{"compound": "hcp magnesium metal", "space_group": "No. 194", "method": "AM05", "density of states N(E) averaged over approximately E_F ± 0.2 eV [states/eV per atom]": 0.405, "average band velocity magnitude at E_F [10⁵ m/s]": 9.111, "orientationally averaged unscreened plasma frequency [eV]": 7.661, "unscreened plasma energy in the basal plane [eV]": 7.544, "ħω_p,c [eV]": 7.888, "(ρλ)_avg over directions [10⁻¹⁶ Ω m²]": 9.521}
{"compound": "In2Ga2PSb3", "space_group": "No. 8", "system": "at a pressure of 4.5 GPa", "method": "PBEsol", "volume [A^3/atom]": 27.0}
{"compound": "Pd4PtAg4", "space_group": "I4/mmm", "system": "+1% uniaxial strain along [001]", "method": "PBEsol", "frequency of the lowest Γ-point optical mode (negative values denote imaginary frequencies) [cm-1]": 105.5}
{"compound": "K3H2F", "space_group": "No. 71", "system": "at a pressure of 1.5 GPa", "method": "r²SCAN", "volume [A^3/atom]": 19.6}